First-principles data

- Mg9LaY2 (C2/m, #12), neutral Mg vacancy (site 1 of 3), 36-atom cell: OFR2 density of electronic states g(E) within roughly 0.4 eV on either side of the Fermi level 0.917 states/eV per atom
- VW2GeSi5 (I4mm, #107), neutral Ge antisite on the Si site (site 3 of 5), 36-atom cell: r2SCAN+SOC density of electronic states g(E) within roughly 0.4 eV on either side of the Fermi level 0.247 states/eV per atom
- YCuAs2 (C2/m, #12), Si-for-As substitution (4-fold site), 1 in 16: DFT (PBEsol) (remark: doubtful: the cells may differ in a second way, such as a distortion that only some of them made, so their differences needn't come from the stated change) density of electronic states g(E) within roughly 0.4 eV on either side of the Fermi level 0.247 states/eV per atom
- CaYRh2 (P4/mmm, #123): r2SCAN+rVV10 density of electronic states g(E) within roughly 0.4 eV on either side of the Fermi level 0.407 states/eV per atom
- SnSTe (R3m), Ga substituting for Sn (3-fold site), 1 in 8: DFT (PBEsol) density of electronic states g(E) within roughly 0.4 eV on either side of the Fermi level 0.384 states/eV per atom
- CoF2 (Pa-3): r2SCAN meta-GGA (remark: not the ground state; doubtful: the run may have ended in a false, metastable or unconverged electronic or spin state) density of electronic states g(E) within roughly 0.4 eV on either side of the Fermi level 0.820 states/eV per atom
- WC-type NbN (P-6m2, #187), Ag-for-Nb substitution, 1 in 27: DFT (PBEsol) (remark: doubtful: the average over energy may be far from the value at the Fermi level itself, and can even change the other way) density of electronic states g(E) within roughly 0.4 eV on either side of the Fermi level 0.164 states/eV per atom
- ZrInSb2 (Amm2, #38), neutral H interstitial, 24-atom cell: MS-PBEl density of electronic states g(E) within roughly 0.4 eV on either side of the Fermi level 0.344 states/eV per atom
- SrScPd2Al (I-4m2, #119), Ga-for-Al substitution, 1 in 5: MVS density of electronic states g(E) within roughly 0.4 eV on either side of the Fermi level 0.683 states/eV per atom
- Y2InP (R-3m, #166), neutral P vacancy, 28-atom cell: vdW-DF3-opt1 density of electronic states g(E) within roughly 0.4 eV on either side of the Fermi level 0.582 states/eV per atom
- Ba2NiP (R3m), neutral Ba vacancy (site 2 of 2), 28-atom cell: r2SCAN+rVV10 density of electronic states g(E) within roughly 0.4 eV on either side of the Fermi level 0.625 states/eV per atom
- Y2CuZnAs2O2 (P-4m2), neutral Cu-on-Y antisite, 32-atom cell: r2SCAN+SOC density of electronic states g(E) within roughly 0.4 eV on either side of the Fermi level 0.315 states/eV per atom